formula & symmetry & case & theory & remark & phonon frequency f_50 at 50% of the accumulated κ$_{ph}$ [THz] & phonon mean free path at 50% cumulative thermal conductivity [nm] \\
\hline
sapphire (aluminum(III) oxide) & - & Si on the Al site, charge +1, no free-carrier scattering, 1e20 defects/cm³, 300 K, relaxation-time approximation & PBEsol (partly with r2SCAN force constants) + T-matrix and Boltzmann transport & the same calculation in r2SCAN missed its lab check on dopants that give free carriers; the defect's scattering is probably a little low & 4.8 & 51 \\
diamond-cubic Ge & Fd-3m & Cr on Ge's site, charge -1, 3 unpaired electrons, no free-carrier scattering, 1e20 defects/cm³, 300 K, relaxation-time approximation & r2SCAN + T-matrix and Boltzmann transport & this method missed its lab check on dopants that give free carriers; leaves out scattering by the defect's spin or reorientation & 2.5 & 72 \\
C & Fd-3m & Ge on C's site, neutral, 1e20 defects/cm³, 300 K, relaxation-time approximation & PBEsol (partly with r2SCAN force constants) + T-matrix and Boltzmann transport & the same calculation in r2SCAN missed its lab check & 7.2 & 190 \\
monoclinic gallium sesquioxide & - & Ti on the Ga site, octahedral Ga site, charge +1, no free-carrier scattering, 1e20 defects/cm³, 300 K, relaxation-time approximation & r2SCAN + T-matrix and Boltzmann transport & this method missed its lab check on dopants that give free carriers; the defect's scattering is probably a little low; the change in the bonds probably reaches beyond the atoms calculated & 2.2 & 83 \\
ZnInGaO$_{4}$ (IGZO) & R3m & Ca on the Ga site, ordered model, charge -1, no free-carrier scattering, 1e20 defects/cm³, 300 K, relaxation-time approximation & PBEsol (partly with r2SCAN force constants) + T-matrix and Boltzmann transport & the same calculation in r2SCAN missed its lab check on dopants that give free carriers; the defect's scattering is probably a little low; the real, disordered material conducts heat much less well & 1.5 & 220 \\
Si (elemental silicon) & - & Pb on a lattice site, neutral, 1e20 defects/cm³, 300 K, relaxation-time approximation & PBEsol (partly with r2SCAN force constants) + T-matrix and Boltzmann transport & the same calculation in r2SCAN missed its lab check & 3.3 & 86 \\
rutile SnO2 & P42/mnm & B on Sn's site, charge -1, B relaxed off the site, like an interstitial beside a vacancy, no free-carrier scattering, 1e20 defects/cm³, 300 K, relaxation-time approximation & PBEsol (partly with r2SCAN force constants) + T-matrix and Boltzmann transport & the same calculation in r2SCAN missed its lab check on dopants that give free carriers; the defect's scattering is probably a little low & 2.2 & 54 \\
zinc-blende carborundum & - & Ta at an interstitial site, charge +3, no free-carrier scattering, 1e20 defects/cm³, 300 K, relaxation-time approximation & r2SCAN + T-matrix and Boltzmann transport & this method missed its lab check on dopants that give free carriers; the defect's scattering is probably a little low; may not be converged in the phonon mesh & 1.9 & 760 \\
GaP (gallium monophosphide) & - & H on the P site, charge +2, H relaxed off the site, no free-carrier scattering, 1e20 defects/cm³, 300 K, relaxation-time approximation & r2SCAN + T-matrix and Boltzmann transport & this method missed its lab check on dopants that give free carriers; the defect's scattering is probably a little low; rough, as an atom is too loosely held to be harmonic & 1.1 & 520 \\
argutite (germanium(IV) oxide) & - & P on the Ge site, charge +1, no free-carrier scattering, 1e20 defects/cm³, 300 K, relaxation-time approximation & HSE06 (partly with r2SCAN force constants) + T-matrix and Boltzmann transport & the same calculation in r2SCAN missed its lab check on dopants that give free carriers; the defect's scattering is probably a little low & 3.7 & 73 \\
bixbyite diindium trioxide & - & Fe on the In site, S6-symmetric In site, neutral, 5 unpaired electrons, 1e20 defects/cm³, 300 K, relaxation-time approximation & r2SCAN + T-matrix and Boltzmann transport & this method missed its lab check; leaves out scattering by the defect's spin or reorientation & 1.5 & 120 \\
AlN (aluminium nitride) & - & P at an interstitial site, charge -1, no free-carrier scattering, 1e20 defects/cm³, 300 K, relaxation-time approximation & r2SCAN + T-matrix and Boltzmann transport & this method missed its lab check on dopants that give free carriers; the defect's scattering is probably a little low & 6.2 & 50 \\